According to r2SCAN+rVV10, SiGeBi2Se6 (P31m) (remark: doubtful: it includes the strain energy of another functional's geometry) has an enthalpy of mixing ΔH_mix from the P-31m end members SiBiSe3 and GeBiSe3 of -1.497 meV per atom.